Calculated properties

- amorphous HfO$_2$ with 6.7 OH per 100 Å² of surface, reaction O-[C3H9Si]* + Hf(MeCp)2Me2 → O-Hf(MeCp)2Me* + [C3H9Si]Me (Hf(MeCp)2Me2 = dimethylbis(methylcyclopentadienyl)hafnium) at a full inhibitor layer of (dimethylamino)trimethylsilane (bound by SiMe3(NMe2) + H* → SiC3H9* + C2H7N; 2.5 per nm²), 1.19 nm² cell, gas at 10 Pa: transition-state theory on optB88-vdW//r²SCAN+rVV10 (remark: not checked against measurements; from a constrained structure, not a true saddle; one patch of a glass that a learned potential made; with estimated vibrations) log10 of the rate constant of the reaction from the adsorbed state in s⁻¹ (250 °C) -24.7
- clean W(110) surface, reaction [S]* + AlCl3 → Cl* + [S]AlCl2* at a full inhibitor layer of butanethiol (bound by BuSH → C4H9* + S* + ½ H2; 2.7 per nm²), 1.48 nm² cell, gas at 10 Pa: transition-state theory on optB88-vdW//r²SCAN+rVV10 (remark: not checked against measurements; an unconfirmed saddle; with estimated vibrations) log10 of the rate constant of the reaction from the adsorbed state in s⁻¹ (250 °C) -0.4
- bare TiN(100), reaction MoCl5 → MoCl4* + Cl* at a full inhibitor layer of butanethiol (bound by BuSH → C4H9S* + ½ H2; 5.6 per nm²), less one molecule per cell,, 1.78 nm² cell, gas at 10 Pa: transition-state theory on rev-vdW-DF2//r²SCAN+rVV10 (remark: not checked against measurements; from a constrained structure, not a true saddle; other bonds change too; the adsorbed precursor is ionized, so this holds only at about one per cell; the inhibitors move aside, over an unknown barrier; the reference layer relaxed to a lower form; the top may be a constrained point on the way into the layer; with estimated vibrations) log10 of the rate constant of the reaction from the adsorbed state in s⁻¹ (400 °C) 1.0
- hydroxylated m-ZrO$_2$(-111) slab carrying 4.5 bridging OH per nm², reaction O-[C3H9Si]* + Hf(NMe2)4 → O-Hf(NMe2)3* + [C3H9Si]NMe2 (Hf(NMe2)4 = tetrakis(dimethylamido)hafnium) at a full inhibitor layer of (dimethylamino)trimethylsilane (bound by SiMe3(NMe2) + H* → SiC3H9* + C2H7N; 3.0 per nm²), 1.33 nm² cell, gas at 10 Pa: transition-state theory on optB88-vdW//r²SCAN+rVV10 (remark: not checked against measurements; from a constrained structure, not a true saddle; with estimated vibrations) log10 of the rate constant of the reaction from the adsorbed state in s⁻¹ (250 °C) -35.0
- amorphous Al$_2$O$_3$ with 7.2 OH per 100 Å² of surface, reaction MoCl5 → MoCl4* + Cl* at a full inhibitor layer of CF3C2H4SH (bound by CF3C2H4SH + OH* → C3H4SF3* + H2O; 2.7 per nm²), less one molecule per cell,, 1.11 nm² cell, gas at 10 Pa: transition-state theory on optB88-vdW//r²SCAN+rVV10 (remark: not checked against measurements; from a constrained structure, not a true saddle; one patch of a glass that a learned potential made; the slab has a lower form; with estimated vibrations) log10 of the rate constant of the reaction from the adsorbed state in s⁻¹ (400 °C) 2.0
- a-Si$_3$N$_4$ with 4.3 NH$_2$/nm² and 4.3 NH/nm², reaction Mo(CO)6 → MoC6O6(NH2)* (in which the surface's Si-N bond parts, with what it took from the surface in brackets) at a full inhibitor layer of pivalic acid (bound by tBuCOOH + NH2* → C5H9O2* + NH3; 3.4 per nm²), less one molecule per cell,, 1.16 nm² cell, gas at 10 Pa: transition-state theory on HSE06-D3(BJ)//r²SCAN+rVV10 (remark: not checked against measurements; its edge-sharing tetrahedra may be unusually reactive; one patch of a glass that a learned potential made; the slab has a lower form; with estimated vibrations) log10 of the rate constant of the reaction from the adsorbed state in s⁻¹ (250 °C) -12.2
- amorphous SiO$_2$ with 4.1 OH per 100 Å² of surface, reaction MoF6 → MoF5* + F* at a full inhibitor layer of ethanol (bound by EtOH + OH* → C2H5O* + H2O; 3.4 per nm²), 1.45 nm² cell, gas at 10 Pa: transition-state theory on optB88-vdW//r²SCAN+rVV10 (remark: not checked against measurements; one patch of a glass that a learned potential made; the slab has a lower form; with estimated vibrations) log10 of the rate constant of the reaction from the adsorbed state in s⁻¹ (400 °C) 4.8
- bare Ru(0001), reaction CCTBA → Co2(CO)5(C6H10)* + CO* (CCTBA = dicobalt hexacarbonyl tert-butylacetylene), 1.01 nm² cell, gas at 10 Pa: transition-state theory on optB88-vdW//r²SCAN+rVV10 (remark: r2SCAN+rVV10 missed its lab check on sticking probabilities; a lower path may exist; the adsorbed molecule has a nearly broken bond; with estimated vibrations) log10 of the rate constant of the reaction from the adsorbed state in s⁻¹ (250 °C) 10.4